DFT results

Lu2O2Cl5 [Cmmm, no. 65] by r2SCAN -> ΔEf -1.73 eV/atom